formula, symmetry, method, result
C₆H₁₂ClCuNO₅, "Cc, #9", r²SCAN+rVV10, elastic constant (C46) -6.8 GPa
C₉H₂₄Ga₂N₂, "P2/c, #13", r²SCAN+rVV10, elastic constant (C11) 18.9 GPa; elastic constant (C12) 4.4 GPa; elastic constant (C13) 5.4 GPa; elastic constant (C22) 21.2 GPa; elastic constant (C23) 6.9 GPa; elastic constant (C33) 17.0 GPa
SnVSb, "Fmmm, #69", r²SCAN, elastic constant (C44) 80.0 GPa; elastic constant (C55) 55.4 GPa; elastic constant (C66) 54.9 GPa
Pt₃Ni₄W, "C2/m, #12", r²SCAN, elastic constant (C11) 359 GPa; elastic constant (C12) 215 GPa; elastic constant (C13) 164 GPa; elastic constant (C22) 371 GPa; elastic constant (C23) 220 GPa; elastic constant (C33) 392 GPa